Simulation summary

K3B2Ta2NbO12 (space group Amm2)
functional: GGA-PBEsol
calculated minimum direct band gap: 2.508 eV